DFT results

1. lanthanum silver aluminum germanide LaAgAl4Ge2 (space group No. 166), (10-10) face, 3.7 Å film: LDA DOS near EF (about ±0.2 eV) 0.648 states/eV per atom